Computed values

Compound, Symmetry, System, Functional, Remark, Result
α-cristobalite SiO2(101) with 4.9 single silanols per nm², -, "band of the O-H stretch of OH bonded to Si (one mode per cell) at the reacting site before the step B-O-H* + Hf(NMe2)4 → B-O-Hf(NMe2)3* + HNMe2 (earlier: BCl3 binds at O-H and loses Cl as HCl, then H2O replaces the grafted group's Cl with OH, releasing HCl (twice)), 1.6 nm² cell", PBEsol, not checked against measurements, "infrared intensity I_⊥ (per cell, field perpendicular to the surface plane) 15 km/mol"
gaseous SiHMe2Cl, -, name: chlorodimethylsilane, binary-encounter-Bethe (BEB) theory on G0W0 levels//ωB97X-D3(BJ), not checked against measurements, electron impact energy at maximum σ_ion 68 eV
alpha-Al2O3, R-3c, "Re on Al's site, net spin 3 μB at charge +1 and 2 μB at charge 0", DD-r²SCAN, such values missed their lab check, "FWHM at 0 K of the luminescence from electron capture by a centre of charge +1 0.74 eV; PL FWHM (0 K, hole capture, initial charge 0) 0.75 eV"
amorphous In-Zn oxide (In:Zn = 1:1), -, "Zn atom (bonded to 4 O at 1.95 to 2.10 Å), defect-free, quenched sample 7", LAK on r²SCAN geometries, such values missed their lab check; a learned potential made the glass, ⁶⁷Zn NQCC (C_Q) -18.5 MHz
"bare (010) surface of NiSi (space group Pnma, b < a and b < c)", -, "I atom (in I2Ti; bonded to Ti, and to Ni of the surface; one of 2 alike) of reacted TiI4 (split into I2Ti (on Ni and Si), I (on Si) and I (on Ni)), coverage 0.89 per nm²", r²SCAN+rVV10, "the thin slab distorts; the surface is metastable, as it has a lower form; other products may be lower", I-Ti bond distance 2.78 Å; bond length between adsorbate I and surface Ni 2.75 Å; height above the topmost non-hydrogen atom of the adsorbate-free surface 2.5 Å
aqueous-phase scission of the scandium–oxygen bond in ScCl2(H2O)-OSc(OH)2(H2O) (a molecular model for Sc2O3) by the OH⁻ ion, -, "3 further explicit waters, etchant at 1 mol/L, hydrolysis", ωB97M-V/C-PCM//B3LYP-D4, "this method missed its lab check; includes the metal's uptake of water; the metal may hold too few waters; forms with a further bridge, which can be much lower, were left out", "reactant-complex free energy at 25 °C, referenced to the free reactants -192.4 kJ mol⁻¹; Gibbs energy of the activated complex for scandium–oxygen bond rupture minus that of the isolated reactants at 25 °C -134.1 kJ mol⁻¹; ΔG(separated reactants → product complex) at 25 °C -153.2 kJ mol⁻¹"
adsorbate-free Ni(111) surface, -, "ordered monolayer of the thiol C12H10S (R-SH → RS* + ½ H2, R = biphenyl-4-yl), 3.85 molecules per nm², 2 per cell", optB88-vdW on rev-vdW-DF2 geometries, this kind of calculation missed its lab check; such changes were mostly too negative; noisy by about 0.05 eV, work function change upon coating -1.45 eV
diamond cubic Si, Fd-3m, "Au on Si's site next to interstitial vanadium (V, which isn't a vacancy), charge 0, spin 1, about C3v symmetry, nucleus: Si with 4 Si at 2.32 to 2.42 Å and 1 V at 2.51 Å, 2.51 Å from the atom with the most spin, mean of 3 alike", r²SCAN on HSE06 geometries, -, Voronoi spin population of the atom 0.036 electrons
gaseous S(OiPr)2, -, name: diisopropoxosulfur, ωB97X-D3(BJ), -, distance between the central S atom and a coordinating O atom 1.626 Å; angle between two S–O bonds 106 degrees
isolated Al adatom at the A-type step (square microfacet) of Ir(111), -, -, transition-state theory on RPBE with r²SCAN+rVV10's prefactor, "the same calculation in r2SCAN+rVV10 missed its lab check on barriers; the prefactor is assumed, and may be tenfold off", per-path rate constant for interlayer exchange down the step at 25 °C 7500 s⁻¹; per-path rate constant for interlayer exchange down the step at 100 °C 440000 s⁻¹; per-path rate constant for interlayer exchange down the step at 250 °C 4.5e+07 s⁻¹; per-path rate constant for interlayer exchange down the step at 400 °C 5.9e+08 s⁻¹
amorphous InGaZnO_x (In/Ga/Zn molar ratio 1/3/2), -, "Ga atom (bonded to 4 O; 2.99 Å from the defect) at interstitial H (charge -1; as a hydroxyl; nearest metals Zn at 2.6 Å, Zn at 2.7 Å, Ga at 2.7 Å, In at 2.8 Å and Ga at 2.9 Å)", LAK on r²SCAN geometries, "such values missed their lab check; a learned potential made the glass; metals trap two of the electrons, and in HSE06 such forms are almost never as stable as charge +1", ⁷¹Ga quadrupole coupling constant (C_Q) 13.8 MHz
MoS2 in the monolayer limit, -, "one impact of a neutral 25 eV F atom, incident along the normal, on a line that passes 1.44 Å from S at the top and 1.89 Å from S at the top, slab at 0 K, at the moment of the greatest force on the projectile", r²SCAN+rVV10 on r²SCAN geometries, "not checked against measurements; one trajectory, not a mean", potential energy V (zero for the slab at rest with the projectile far away) 5.12 eV
a shorted capacitor of polar (Pca21) Hf0.5Zr0.5O2 (001) on Ti-ended TiN(111) and under Ta-ended TaN(111), -, "8 cation planes thick, ordered alloy, rock-salt TiN and rock-salt TaN strained to fit the film, abrupt single-domain model, polarization counted from cubic fluorite, polarized toward the top interface, planes counted from the interface that the polarization points away from", r²SCAN+rVV10, not checked against measurements, g(E_F) for cation layer 7 0.0080 per eV per cation; g(E_F) for cation layer 8 0.19 per eV per cation
amorphous InGaZnO_x (In/Ga/Zn molar ratio 1/4/1), -, "In atom (bonded to 6 O; 3.89 Å from the defect) at interstitial H (charge -1; as H on metal; nearest metals In at 1.7 Å, Ga at 2.6 Å, In at 2.7 Å, Ga at 2.8 Å and Zn at 2.8 Å)", LAK on r²SCAN geometries, "such values missed their lab check, which had only other elements; a learned potential made the glass; usually not the lowest form at this charge; the sign means little, as η is near 1", ¹¹⁵In quadrupole coupling C_Q (eQV_zz/h) 226 MHz
amorphous Ga-Zn oxide (Ga:Zn = 2:1), -, "O atom (bonded to 1 Ga and 2 Zn; 3.13 Å from the defect) at an O vacancy (charge 0; the missing O was bonded to 2 Ga and 1 Zn; nearest metals Ga at 1.5 Å, Ga at 1.6 Å, Zn at 1.6 Å, Zn at 3.7 Å and Ga at 3.8 Å)", HSE06 on r²SCAN geometries, "such values missed their lab check; a learned potential made the glass; the sign means little, as η is near 1", oxygen-17 quadrupolar coupling C_Q -5.30 MHz
gallium(III) phosphide, F-43m, "primary P recoil, bonded to 4 Ga, 144-atom cell at 0 K, kicked about 3° off [111], 68° from pointing at a bonded neighbour, on a line that passes 2.0 Å from the Ga atom 4.0 Å ahead, one trajectory after a recoil of 11.9 eV", RPBE on r²SCAN geometries, not checked against measurements, total formation energy of the relaxed residual defects 3.35 eV
Ge (Fd-3m) with Zn on 1.56% of the Ge sites (6.8×10²⁰ cm⁻³), -, "periodic array of neutral dopants, at the undoped r2SCAN lattice, no spin-orbit coupling, conduction band edge taken at L", LAK on r²SCAN geometries, not checked against measurements, "VBM shift upon doping, with host-core alignment 0.220 eV; spectral weight retained by the valence band edge 89 %; zinc character of the valence band edge 4.4 %; CBM energy of the doped crystal relative to the pristine CBM, after alignment at the host cores 0.084 eV; unfolded weight at the conduction band edge E_c 95 %; fraction of the conduction band edge state on zinc 0.4 %"
reaction Ru(hfac)2(CO)2* → Ru(hfac)(CO)2* + hfac* on Ru(0001) precovered with 0.6 hfac per nm², -, "1.59 nm² cell, hfac: hexafluoroacetylacetonate", harmonic transition-state theory on RPBE//rev-vdW-DF2, "an adsorbed state may be short-lived; DFT didn't follow the whole path; may be too fast, as any rise to the separated fragments isn't counted; the reactant is unbound in this method, so this means little", log10(k_f/s⁻¹) at 200 °C 13.0; log10(k_f/s⁻¹) at 300 °C 13.1; log10(k_f/s⁻¹) at 400 °C 13.1
amorphous InGaZnO_x (In/Ga/Zn molar ratio 1/2/1), -, "In atom (bonded to 6 O; 2.64 Å from the defect) at interstitial H (charge +1; as a hydroxyl; nearest metals Zn at 2.3 Å, In at 2.4 Å, Ga at 2.6 Å, In at 2.6 Å and Ga at 2.8 Å)", LAK on r²SCAN geometries, "such values missed their lab check, which had only other elements; a learned potential made the glass", ¹¹⁵In quadrupole coupling C_Q (eQV_zz/h) 155 MHz
Cd, P63/mmc, "cleavage on the (10-10) plane, cut between atomic planes 1.71 Å apart", PBEsol on rescaled r²SCAN geometries, not checked against measurements; may depend on the slab's thickness, Griffith work of fracture after relaxation in a 1×1 in-plane cell (both fracture surfaces together) 1.193 J m⁻²
gaseous HfCl3(hmds)⁺, -, "doublet, cation of: (bis(trimethylsilyl)amido)trichlorohafnium", ωB97X-D3(BJ), -, "net Hirshfeld charge on the Hf atom 0.73 e; q_Hirshfeld per Cl atom -0.11 e; ligand charge (Hirshfeld), bis(trimethylsilyl)amide 0.59 e; net Hirshfeld spin population at the Hf site 0.04; Hirshfeld atomic spin population of each Cl 0.01; Hirshfeld spin population on the bis(trimethylsilyl)amido ligand 0.94"
SiO2 on the polar faces of GaN, -, Si atom (bonded to 3 O at 1.63 to 1.64 Å and 1 Si at 2.37 Å; 1.4 Å from the defect's centre; 2.6 Å into the amorphous SiO2 from the interface at the Ga face (0001) of GaN) at an O vacancy (charge 0; 2.5 Å into the amorphous SiO2 from the interface at the Ga face (0001) of GaN) in a stack, PBEsol ΔSCF on HSE06 geometries, atoms' shifts narrowly missed their lab check; one small model of the interface; the frozen core made Si's shifts 12% too large in test molecules, "Si 2p BE shift vs. the same atom without the defect -0.52 eV; initial-state Si 2p binding energy shift relative to the same atom in the defect-free structure -0.10 eV; Si 2p chemical shift due to final-state effects, relative to the same atom in the defect-free system -0.42 eV"
clean GaAs(110), -, "reaction Zn(C2H5)2(g) → ZnC2H5* + C2H5* (dissociative adsorption; ZnC2H5 goes to the As atom and C2H5 to the Ga atom) at two bonded surface atoms (bare Ga and bare As), 1.35 nm² cell", r²SCAN+rVV10, this method missed its lab check on barriers; no saddle was found; the barrier from the intact adsorbed state is unknown, energy barrier measured from the start of the path 0.00 eV
amorphous In-Ga oxide (In:Ga = 1:2), -, "O atom (bonded to 3 Ga; 2.96 Å from the defect) at interstitial H (charge -1; as a hydroxyl; nearest metals Ga at 2.4 Å, In at 2.8 Å, Ga at 2.9 Å, Ga at 3.1 Å and Ga at 3.4 Å)", r2SCAN, "such values missed their lab check; a learned potential made the glass; metals trap two of the electrons, and in HSE06 such forms are almost never as stable as charge +1", oxygen-17 quadrupolar coupling C_Q 5.93 MHz; electric field gradient asymmetry parameter 0.30
amorphous In-Ga-Zn oxide (In:Ga:Zn = 2:3:1), -, "O atom (bonded to 1 In, 2 Ga and 1 Zn; to 1 In and 3 Ga without the defect; 2.59 Å from the defect) at an O vacancy with one H 3.9 Å away (charge -1; as H on metal; the missing O was bonded to 1 In, 2 Ga and 1 Zn; the metals nearest to the vacant site are Zn at 1.5 Å, Ga at 1.8 Å, Ga at 2.1 Å, Zn at 2.6 Å and In at 3.6 Å)", LAK on r²SCAN geometries, "such values missed their lab check; a learned potential made the glass; metals trap two of the electrons, and in HSE06 such forms are almost never as stable as charge +1; the sign means little, as η is near 1", oxygen-17 quadrupolar coupling C_Q 4.03 MHz
reaction SiHCl3* → SiHCl2* + Cl* on Si-terminated tetragonal MoSi2(112) precovered with 3.6 (Cp) per nm², -, 1.65 nm² cell, harmonic transition-state theory on r²SCAN+rVV10//rev-vdW-DF2, "the same calculation in rev-vdW-DF2 missed its lab check on clean surfaces' barriers; the barrier may be too high, as the path starts above the reactants' lowest state; the layer rearranges into a higher form than its reference, and a lower one may exist; the search may have missed a lower arrangement of the layer; DFT didn't follow the whole path", "log10(k_f/s⁻¹) at 200 °C -8.2; log10(k_f/s⁻¹) at 300 °C -4.7; log10(k_f/s⁻¹) at 400 °C -2.3; log10 of the reactive sticking coefficient at 300 °C, neglecting site blocking by the layer -18.0"
ordered Hf0.5Zr0.5O2, Pc, "Al–C complex (Al_Hf–C_O), polar orthorhombic phase, Hf and Zr in alternate (001) planes, charge +3, at a 3-fold site of O, C1 symmetry, local vibrational mode: the 3rd highest of 3", r2SCAN, "its lab check passed, but had no case like this; may lie within the host's longitudinal optical band", ¹²C→¹³C isotope shift of the harmonic frequency for the defect's C atom -6.0 cm^-1
OH-terminated MgO(111) with a bridging OH density of 13.1 nm⁻², -, "Cl atom (in Cl3Ti; bonded to Ti; accepting an H bond from O; Cl-Ti 2.46 Å) of the adsorbed product of the step O-H* + TiCl4 → O-TiCl3* + HCl, coverage 1.09 per nm²", PBEsol ΔSCF on r²SCAN+rVV10 geometries, "its lab check passed, but had no case like this; the product may have lower forms", "Cl 2p3/2 binding energy (referenced to the vacuum level of the adsorbate-free surface, calibrated to one measured line) 200.64 eV"
"aqueous-phase first transition state for Si-N bond cleavage of Si(CH3)(NH2)2-NHSiH3, a SiCN cluster model, by HF2⁻ in the presence of NH4⁺", -, "3 further explicit waters, etchant at 1 mol/L, its parts already together, associative path; at this point: Si-F forms", ωB97M-V/SMD//B3LYP-D4, -, Si–N(leaving group) Wiberg bond index 0.82; IAO net charge q(Si) of the central atom 1.67 e; partial charge on the leaving nitrogen from intrinsic atomic orbital analysis -1.17 e; Wiberg bond index of the forming Si–F bond 0.17
a-In-Ga-O (cation ratio In:Ga = 2:1), -, "O atom (bonded to 2 In and 2 Ga at 1.98 to 2.19 Å), defect-free, quenched sample 4", r²SCAN with semicore states, such values missed their lab check; a learned potential made the glass, oxygen-17 quadrupolar coupling C_Q 1.72 MHz
rutile stannic oxide, -, "O vacancy, net spin 0 μB at charge +2 and 1 μB at charge +1", HSE06, such values missed their lab check, "Franck–Condon relaxation energy in charge state +2 after a vertical transition from charge state +1 0.91 eV; Huang–Rhys S of the final charge state +2 after a vertical transition at the geometry of charge state +1 30; effective phonon energy ħΩ in charge state +2, along the +2/+1 configuration coordinate 24 meV; effective phonon energy ħΩ in charge state +1, along the +2/+1 configuration coordinate 21 meV; PL FWHM (0 K, hole capture, initial charge +1) 0.47 eV"
tungsten substituting for gallium together with added hydrogen near the amorphous HfO2/amorphous InGaZnO4 interface, -, 1.4 Å into the amorphous InGaZnO4 from interface 1, r2SCAN, one site in one model; includes a wider rearrangement of the stack; an unsure charge correction; not checked against measurements, "dissociation energy for release of a free H atom, E_F = E_VBM of a-InGaZnO4 4.81 eV; energy released on binding a free H atom, with the Fermi level at mid-gap of amorphous InGaZnO4 4.06 eV; energy required to remove the H atom to a free atom, with the Fermi level at the CBM of amorphous InGaZnO4 3.30 eV"